Simulation summary

a mean-field microkinetic model on RPBE//rev-vdW-DF2 (worse than guessing on published processes) run on thermal ALD of MoSi2 on Mo/Si-terminated tetragonal MoSi2(110) from Mo((CH3)3CN)2(N(CH3)2)2, then SiHCl3, then H2, doses: 10 Pa for 2 s then 100 Pa for 10 s then 100 Pa for 10 s, with 5 s purges (remark: this model missed its lab check; growth from the precursor alone may be false; the model has no sink for the precursor's carbon, so any that stays limits growth; some by-products' volatility is assumed; saturation is unsure, as dense layers rebuild the surface; no growth of MoSi2; that may be false, as this functional puts deposition too far uphill) finished: net areal density of Mo atoms added per cycle at 400 °C = -0.13 atoms/nm², net areal density of Si atoms added per cycle at 400 °C = -0.26 atoms/nm²
a mean-field microkinetic model on rev-vdW-DF2 (worse than guessing on published processes) run on thermal ALD of Mo on Mo(110) from MoO2F2, then NH3, doses: 10 Pa for 2 s then 100 Pa for 10 s, with 5 s purges (remark: this model missed its lab check; saturation is unsure, as dense layers rebuild the surface; no growth of Mo, with solid MoO2 favoured; that may be false, as this functional puts deposition too far uphill) finished: net areal density of Mo atoms added per cycle at 400 °C = 0.00 atoms/nm²